1. Y<sub>5</sub>As<sub>3</sub> [P6<sub>3</sub>/mcm, No. 193]: r2SCAN meta-GGA number of electrons in occupied 4d states per Y atom 2.2, centre of gravity of the occupied Y 4d states with respect to the Fermi energy -2.15 eV, number of electrons in occupied 4s states per As atom 1.5, centre of gravity of the occupied As 4s states with respect to the Fermi energy -11.42 eV, number of electrons in occupied 4p states per As atom 3.8, centre of gravity of the occupied As 4p states with respect to the Fermi energy -3.47 eV
2. PdAuTeO<sub>6</sub> [C2/c, No. 15]: r2SCAN meta-GGA number of electrons in occupied 5p states per Te atom 1.3, barycentre of the filled part of the Te 5p band referenced to the valence band edge E<sub>v</sub> -6.56 eV, number of electrons in occupied 2p states per O atom 4.9, barycentre of the filled part of the O 2p band referenced to the valence band edge E<sub>v</sub> -4.05 eV
3. Ag<sub>2</sub>PuF<sub>6</sub> [Immm, No. 71]: r²SCAN+U number of electrons in occupied 2p states per F atom 5.5, barycentre of the filled part of the F 2p band referenced to the valence band edge E<sub>v</sub> -4.18 eV
4. AuZnSb<sub>2</sub> [Cm, No. 8]: r2SCAN meta-GGA number of electrons in occupied 5d states per Au atom 9.7, centre of gravity of the occupied Au 5d states with respect to the Fermi energy -4.68 eV, number of electrons in occupied 3d states per Zn atom 10, centre of gravity of the occupied Zn 3d states with respect to the Fermi energy -7.46 eV, number of electrons in occupied 5s states per Sb atom 1.8, centre of gravity of the occupied Sb 5s states with respect to the Fermi energy -9.13 eV
5. Ba2Au4GeSb3 [P-4m2]: r²SCAN+rVV10 number of electrons in occupied 5p states per Ba atom 6.0, centre of gravity of the occupied Ba 5p states with respect to the Fermi energy -13.79 eV, number of electrons in occupied 5d states per Au atom 9.7, centre of gravity of the occupied Au 5d states with respect to the Fermi energy -4.99 eV, number of electrons in occupied 4s states per Ge atom 1.8, centre of gravity of the occupied Ge 4s states with respect to the Fermi energy -8.07 eV
6. TaCuGe2 [P4/nmm]: r2SCAN meta-GGA number of electrons in occupied 5d states per Ta atom 4.3, centre of gravity of the occupied Ta 5d states with respect to the Fermi energy -3.15 eV, number of electrons in occupied 3d states per Cu atom 9.7, centre of gravity of the occupied Cu 3d states with respect to the Fermi energy -3.96 eV, number of electrons in occupied 4s states per Ge atom 1.3, centre of gravity of the occupied Ge 4s states with respect to the Fermi energy -9.79 eV
7. C<sub>8</sub>H<sub>7</sub>ClN<sub>2</sub> [C2/c, No. 15]: r²SCAN+rVV10 number of electrons in occupied 2p states per C atom 2.7, barycentre of the filled part of the C 2p band referenced to the valence band edge E<sub>v</sub> -5.19 eV, number of electrons in occupied 1s states per H atom 0.7, barycentre of the filled part of the H 1s band referenced to the valence band edge E<sub>v</sub> -5.93 eV, number of electrons in occupied 2p states per N atom 3.3, barycentre of the filled part of the N 2p band referenced to the valence band edge E<sub>v</sub> -4.37 eV
8. Ti<sub>2</sub>MnCo<sub>3</sub> [P-3m1, No. 164]: r2SCAN meta-GGA number of electrons in occupied 3d states per Ti atom 2.9, centre of gravity of the occupied Ti 3d states with respect to the Fermi energy -2.40 eV, number of electrons in occupied 3d states per Mn atom 5.7, centre of gravity of the occupied Mn 3d states with respect to the Fermi energy -2.60 eV, number of electrons in occupied 3d states per Co atom 7.8, centre of gravity of the occupied Co 3d states with respect to the Fermi energy -2.39 eV